Calculated properties

When the (110) zinc-blende Sn0.5Ge0.5 surface (H-passivated thin film, t = 6.5 Å) is calculated with DFT (PBEsol), the surface energy relative to the bulk and H2 molecules is 0.429 J/m².

We ran DFT (PBEsol) on the (110) SnP surface (I4mm, No. 107) (8.1 Å thick layer) and found that its work function is 4.41 eV.

When ordered LiTa0.5Nb0.5O3 (C2, No. 5) is calculated with LAK, the mean electron mass is 2.53 electron masses.

When a nanosheet of BiSbSe2Te (R3m, No. 160) (layer count 3) is calculated with PBEsol+D3 (remark: doubtful), the electron affinity is 4.61 eV.

We ran optB88-vdW on a nanosheet of CdSiSeTe2 (R3m, No. 160) (1L) and found that its energy of formation is -0.04 eV per atom.

We ran DFT (r2SCAN) on V_{Bi} (q = 0) in a sheet of BiSbSe3 (35-atom cell, chemical potentials of the pure elements) and found that its defect formation energy is 2.81 eV.

We ran DFT-LDA on a sheet of GeBiSbSe4 (R3m) (1 layer) (remark: doubtful: the gap is so narrow that the bands may be crossed or inverted) and found that its calculated smallest direct gap is 0.473 eV.

We ran PET-OMAD-S+D3(BJ) (machine-learned potential) on the (11-20) surface of GaAlNP (P3m1) (5.2 Å film) and found that its surface energy is 1.10 J/m².